1. polar orthorhombic (Pca21) Hf0.5Zr0.5O2, (011) film at -3% biaxial strain, one quasi-random Hf16Zr16O64 cell: r2SCAN+rVV10 effective coordination number of Hf 6.8, mean bond length of Hf 2.113 Å, effective coordination number of Zr 6.8, mean bond length of Zr 2.126 Å, effective coordination number of O 3.4, mean bond length of O 2.118 Å
2. monoclinic Hf0.5Zr0.5O2 (P21/c) with uncompensated O vacancies on 6.25% of O sites, stress-free, one quasi-random Hf16Zr16O60 cell: r2SCAN+rVV10 effective coordination number of Hf 6.7, mean bond length of Hf 2.128 Å, effective coordination number of Zr 6.0, mean bond length of Zr 2.135 Å, effective coordination number of O 3.4, mean bond length of O 2.132 Å
3. monoclinic P21/c HfO2, clamped to the polar phase's (101) plane at -1% biaxial strain, in its own lowest orientation: r2SCAN+rVV10 (remark: the monoclinic phase is strongly distorted) effective coordination number of Hf 6.0, mean bond length of Hf 2.100 Å, effective coordination number of O 3.1, mean bond length of O 2.103 Å
4. tetragonal P42/nmc Hf0.5Zr0.5O2 with N occupying 3.12% of anion sites and compensating V_O on 1.56% of O sites, clamped to the polar phase's (001) plane at 0% biaxial strain, in its own lowest orientation, one quasi-random Hf16Zr16O61N2 cell: r2SCAN+rVV10 (remark: the tetragonal cell is distorted, and is tetragonal only on average) effective coordination number of Hf 6.4, mean bond length of Hf 2.127 Å, effective coordination number of Zr 6.4, mean bond length of Zr 2.150 Å, effective coordination number of O 3.2, mean bond length of O 2.137 Å
5. N-doped m-HfO2 (P21/c), 3.12% of anion sites substituted, with 1.56% compensating O vacancies, clamped to the polar phase's (111) plane at 0% biaxial strain, in its own lowest orientation, Hf32O61N2 cell: r2SCAN+rVV10 (remark: the monoclinic phase is strongly distorted) effective coordination number of Hf 6.2, mean bond length of Hf 2.116 Å, effective coordination number of N 3.7, mean bond length of N 2.132 Å, effective coordination number of O 3.2, mean bond length of O 2.118 Å
6. tetragonal HfO2 in P42/nmc with non-compensating O vacancies at 3.12% of the O sites, clamped to the polar phase's (111) plane at +2% biaxial strain, in its own lowest orientation, Hf32O62 cell: r2SCAN+rVV10 (remark: the tetragonal cell is distorted, and is tetragonal only on average) effective coordination number of Hf 6.2, mean bond length of Hf 2.127 Å, effective coordination number of O 3.3, mean bond length of O 2.129 Å
7. O-deficient orthorhombic Pca2_1 Hf0.5Zr0.5O2 with uncompensated vacancies on 4.69% of the O sites, stress-free, one quasi-random Hf16Zr16O61 cell: r2SCAN+rVV10 effective coordination number of Hf 6.7, mean bond length of Hf 2.131 Å, effective coordination number of Zr 6.2, mean bond length of Zr 2.138 Å, effective coordination number of O 3.4, mean bond length of O 2.133 Å
8. perovskite SrHfO3 with 1 Al for Hf and 1 Nb for Hf in 8 formula units, lowest arrangement found, stress-free, space group P-1: r2SCAN+rVV10 (remark: not checked against measurements) effective coordination number of Hf 6, largest displacement of Hf from its ideal site 0.00 Å, mean bond length of Nb 1.991 Å, shortest bond of Nb 1.988 Å, effective coordination number of Nb 6, largest displacement of Nb from its ideal site 0.00 Å
9. O-deficient orthorhombic Pca2_1 Hf0.5Zr0.5O2 with uncompensated vacancies on 3.12% of the O sites, (001) film at +2% biaxial strain, one quasi-random Hf16Zr16O62 cell: r2SCAN+rVV10 effective coordination number of Hf 6.6, mean bond length of Hf 2.145 Å, effective coordination number of Zr 6.3, mean bond length of Zr 2.154 Å, effective coordination number of O 3.4, mean bond length of O 2.149 Å
10. antipolar orthorhombic Pbca Hf0.25Zr0.75O2 with 6.25% uncompensated O vacancies on the O sites, stress-free, one quasi-random Zr24Hf8O60 cell: r2SCAN+rVV10 effective coordination number of Hf 6.8, mean bond length of Hf 2.134 Å, effective coordination number of Zr 6.2, mean bond length of Zr 2.140 Å, effective coordination number of O 3.4, mean bond length of O 2.137 Å
11. antipolar orthorhombic Pbca Hf0.75Zr0.25O2 with 3.12% uncompensated O vacancies on the O sites, stress-free, one quasi-random Hf24Zr8O62 cell: r2SCAN+rVV10 effective coordination number of Hf 6.7, mean bond length of Hf 2.132 Å, effective coordination number of Zr 6.2, mean bond length of Zr 2.141 Å, effective coordination number of O 3.4, mean bond length of O 2.132 Å
12. O-deficient orthorhombic Pca2_1 Hf0.5Zr0.5O2 with uncompensated vacancies on 1.56% of the O sites, (001) film at +2% biaxial strain, one quasi-random Hf16Zr16O63 cell: r2SCAN+rVV10 effective coordination number of Hf 6.6, mean bond length of Hf 2.144 Å, effective coordination number of Zr 6.4, mean bond length of Zr 2.156 Å, effective coordination number of O 3.4, mean bond length of O 2.150 Å
13. tetragonal Hf0.25Zr0.75O2 in P42/nmc with non-compensating O vacancies at 3.12% of the O sites, stress-free, one quasi-random Zr24Hf8O62 cell: r2SCAN+rVV10 effective coordination number of Hf 6.5, mean bond length of Hf 2.135 Å, effective coordination number of Zr 6.5, mean bond length of Zr 2.157 Å, effective coordination number of O 3.3, mean bond length of O 2.150 Å
14. Hf-doped rutile TiO2 (1 Hf replacing Ti in 16 formula units), stress-free, space group Fmmm: r2SCAN+rVV10 (remark: not checked against measurements) effective coordination number of Hf 6, largest displacement of Hf from its ideal site 0.00 Å, largest displacement of O from its ideal site 0.11 Å
15. perovskite SrHfO3 with 1 Sr for Hf and 1 O vacancy in 8 formula units, lowest arrangement found, stress-free, space group P1: r2SCAN+rVV10 (remark: not checked against measurements) effective coordination number of Hf 5.7, largest displacement of Hf from its ideal site 0.22 Å, largest displacement of O from its ideal site 0.70 Å
16. perovskite SrHfO3 with 1 Sc and 1 Nb both substituting for Hf per 8 formula units, lowest arrangement found, stress-free, space group P-1: r2SCAN+rVV10 (remark: not checked against measurements) effective coordination number of Hf 6, largest displacement of Hf from its ideal site 0.00 Å, mean bond length of Nb 1.995 Å, shortest bond of Nb 1.965 Å, effective coordination number of Nb 6, largest displacement of Nb from its ideal site 0.00 Å